| compound | symmetry | method | v_t (polycrystal) [km/s] | elastic Debye temperature θ_D [K] |
|---|---|---|---|---|
| AlGeTi | P-62m | DFT-PBEsol | 2.307 | 311.3 |
| AlRu4Sn3 | Im-3m | PET-OMAD-S (machine-learned potential) | 2.921 | 389.6 |
| Cd2Hg2S2SeTe | Pm | PET-MAD-S 1.6 (machine-learned potential) | 1.456 | 159.4 |
| C2Ge3Ta2Zr3 | Fmmm | DFT-PBEsol | 2.084 | 276.1 |
| Ta6NiPt | Pm-3 | HISS | 2.654 | 345.2 |
| Al5AsSb4 | R3m | DFT-PBEsol | 2.699 | 295.0 |
| SnPbSi2O8 | Cmm2 | DFT-PBEsol | 3.953 | 603.1 |
| Ni4Bi3PTe4 | P3m1 | rVV10 | 1.450 | 167.8 |
| GaIn3S3Te | Pm | DFT-PBEsol | 1.991 | 226.8 |
| Br2Ca4STe | P2/m | DFT-PBEsol | 2.396 | 266.4 |
| GaAl4P5 | I-4m2 | DFT-PBEsol | 4.168 | 505.3 |
| F4La3Te4Y | P2/m | DFT-PBEsol | 1.496 | 168.9 |
| AlGa3P3As | Pm | DFT-r2SCAN | 3.638 | 436.0 |
| Al2InP2Sb | I-4m2 | BEEF-vdW | 3.045 | 341.3 |
| MgZnCdGe3As6 | P1 | PET-OMat-S (machine-learned potential) | 2.344 | 265.2 |
| Cu2Eu2GeSi | P-6m2 | DFT-r2SCAN | 2.323 | 277.9 |
| As3Ba4PZn2 | Cm | PET-MAD-S 1.6+D3(BJ) (machine-learned potential) | 1.952 | 210.7 |
| AgBeCuGeTe4 | I-4 | MACE-MPA-0 (machine-learned potential) | 1.673 | 184.1 |
| La4OSe3 | Pm-3m | DFT-PBEsol | 2.523 | 285.8 |
| CoIrMoW | Pmmm | DFT-PBEsol | 3.219 | 446.4 |
| Na5InO4 | P2/m | DFT-PBEsol | 2.652 | 374.7 |
| Ag3Cu6Rh | Pm | PET-OMat-S (machine-learned potential) | 2.079 | 289.0 |
| CIrNPtSr2 | F222 | DFT-PBEsol | 2.384 | 298.4 |
| Br5ClCs2Pu | Cm | PET-OMat-S (machine-learned potential) | 0.781 | 76.14 |